First-principles data

Q: What does HSE06 ΔSCF on r²SCAN+rVV10 geometries give for a C atom (in C2H7OSi; bonded to 3 H and Si; one of 2 alike) of the adsorbed product of the step O-SiMe2(NMe2)* + H2O → O-SiMe2(OH)* + HNMe2 (earlier: SiMe2(NMe2)2 binds at O-H and loses NMe2 as HNMe2) on α-cristobalite SiO2(101) with 4.9 single silanols per nm² (coverage 0.61 per nm²) (remark: its lab check passed, but had no case like this; the product may have lower forms)?
A: The C 1s XPS binding energy referred to the vacuum level of the surface before adsorption and calibrated to a single measured peak is 289.96 eV.

Task: estimate the r²SCAN ΔSCF on r²SCAN+rVV10 geometries result for a C atom (in C5HF6O2; bonded to H and 2 C) of reacted hexafluoroacetylacetone (enol) (split into C5HF6O2 (on Hf) and H (on O)) on clean (-111) face of HfO2 in the monoclinic phase (coverage 0.76 per nm²) (remark: its lab check passed, but had no case like this; other products may be lower).
Answer: C 1s XPS binding energy referred to the vacuum level of the surface before adsorption and calibrated to a single measured peak 290.34 eV

Q: What does r²SCAN ΔSCF on r²SCAN+rVV10 geometries give for a C atom (in C14H16Ru; bonded to 2 C and Ru, and to Ru of the surface) of reacted Ru(EtCp)2 (split into C14H16Ru (on Ru) and 2 × H (on Ru)) on pristine Ru(0001) (coverage 0.99 per nm²) (remark: its lab check passed, but had no case like this; other products may be lower)?
A: The Fermi-referenced C 1s XPS binding energy calibrated to a single measured peak is 284.12 eV.